Simulation summary

According to DFT (r2SCAN), one additional He atom incorporated in an amorphous Ta₄N₅ matrix (in one cell, at the highest saddle of the easiest endless path, with nearby atoms Ta 1.88, N 2.10, Ta 2.11, Ta 2.28 Å away, without zero-point energy) (remark: not checked against measurements; for H in metallic glasses such barriers are mostly above the measured ones; a learned potential made the glass) has a permeation activation energy per atom relative to He gas of 4.06 eV and an activation barrier for diffusion of 3.41 eV. At the PBEsol on rescaled r²SCAN geometries level, one additional N atom incorporated in an amorphous Ru₃₇Ta₃₇N₂₆ matrix (in one cell, at the highest saddle of the easiest endless path, with nearby atoms Ru 1.90, Ru 1.90, Ru 2.13, Ta 2.15, Ta 2.46 Å away, without zero-point energy) (remark: not checked against measurements; exchange with the host's own atoms wasn't searched, and may be easier; for H in metallic glasses such barriers are mostly above the measured ones; a learned potential made the glass) shows a permeation activation energy E_P per atom with respect to N₂ gas of 0.66 eV and an activation barrier for diffusion of 1.85 eV.